DFT results

adsorbate-free Rh(111) surface, ordered monolayer of the thiol C10H5F17S (R-SH → RS* + ½ H2, R = 1H,1H,2H,2H-perfluorodecyl), coverage 2.3 molecules nm⁻², 1 per surface cell
functional: rev-vdW-DF2
remark: this kind of calculation missed its lab check
height of the monolayer's topmost atom above that of the uncoated surface, excluding hydrogen atoms: 10.1 angstrom

hydroxylated rutile SnO2(110), with 4.7 terminal OH and 4.7 bridging OH per nm², ordered monolayer of the silanetriol C6H8O3Si (O-H* + R-Si(OH)3 → O-Si(OH)2R* + H2O, R = phenyl), coverage 4.66 molecules nm⁻², 2 per surface cell
functional: rev-vdW-DF2
remark: this kind of calculation missed its lab check; sensitive to the slab's thickness; the silanes aren't cross-linked; includes a rearrangement of the surface
height of the monolayer's topmost atom above that of the uncoated surface, excluding hydrogen atoms: 5.7 angstrom

bare GaN(10-10), ordered monolayer of the carboxylic acid C12H25NO2 (R-COOH → RCOO* + H*, R = 11-aminoundecyl, H* on a surface anion), 3.04 molecules per nm², 1 per cell
functional: rev-vdW-DF2
remark: this kind of calculation missed its lab check
height of the monolayer's topmost atom above that of the uncoated surface, excluding hydrogen atoms: 10.3 angstrom

adsorbate-free Ti(0001) surface, ordered monolayer of the amine C4H11N (R-NH2 → RNH2*, R = butyl), coverage 5.39 molecules nm⁻², 2 per surface cell
functional: rev-vdW-DF2
remark: this kind of calculation missed its lab check; r2SCAN+rVV10's magnetism here may be an artefact; without spin, though the layer may be magnetic
height of the monolayer's topmost atom above that of the uncoated surface, excluding hydrogen atoms: 7.6 angstrom

bare AlN(10-10), ordered monolayer of the phosphonic acid C6H6F9O3P (R-PO(OH)2 → RPO3H* + H*, R = 1H,1H,2H,2H-perfluorohexyl, H* on a surface anion), 2.16 molecules per nm², 1 per cell
functional: rev-vdW-DF2
remark: this kind of calculation missed its lab check; protons moved, so the layer isn't quite the equation's product
height of the monolayer's topmost atom above that of the uncoated surface, excluding hydrogen atoms: 7.8 angstrom

adsorbate-free Ni(111) surface, ordered monolayer of the phosphonic acid C11H26NO3P (R-PO(OH)2 → RPO3H* + ½ H2, R = 11-aminoundecyl), coverage 3.85 molecules nm⁻², 1 per surface cell
functional: rev-vdW-DF2
remark: this kind of calculation missed its lab check
height of the monolayer's topmost atom above that of the uncoated surface, excluding hydrogen atoms: 13.1 angstrom

bare (-111) surface of the monoclinic polymorph of ZrO2, ordered monolayer of the alcohol C4H10O (R-OH → RO* + H*, R = butyl, H* on a surface anion), coverage 2.25 molecules nm⁻², 1 per surface cell
functional: rev-vdW-DF2
remark: this kind of calculation missed its lab check
height of the monolayer's topmost atom above that of the uncoated surface, excluding hydrogen atoms: 2.9 angstrom

clean (110) facet of NiAl, ordered monolayer of the thiol C12H26S (R-SH → RS* + ½ H2, R = dodecyl), coverage 4.33 molecules nm⁻², 1 per surface cell
functional: rev-vdW-DF2
remark: this kind of calculation missed its lab check
height of the monolayer's topmost atom above that of the uncoated surface, excluding hydrogen atoms: 12.8 angstrom

bare w-ZnO(10-10), ordered monolayer of the sulfonic acid C8H18O3S (R-SO3H → RSO3* + H*, R = octyl, H* on a surface anion), coverage 2.39 molecules nm⁻², 2 per surface cell
functional: rev-vdW-DF2
remark: this kind of calculation missed its lab check
height of the monolayer's topmost atom above that of the uncoated surface, excluding hydrogen atoms: 7.6 angstrom

bare RuAl(110), ordered monolayer of C6H6O (R-OH → RO* + ½ H2, R = phenyl), 3.19 molecules per nm², 2 per cell
functional: rev-vdW-DF2
remark: this kind of calculation missed its lab check; r2SCAN+rVV10's magnetism here may be an artefact; a ring has leant over, and binds through its carbons
height of the monolayer's topmost atom above that of the uncoated surface, excluding hydrogen atoms: 3.9 angstrom

clean alpha-Al2O3 (1-102), ordered monolayer of the phosphonic acid C4H11O3P (R-PO(OH)2 → RPO3H* + H*, R = butyl, H* on a surface anion), coverage 4.11 molecules nm⁻², 1 per surface cell
functional: rev-vdW-DF2
remark: this kind of calculation missed its lab check
height of the monolayer's topmost atom above that of the uncoated surface, excluding hydrogen atoms: 6.7 angstrom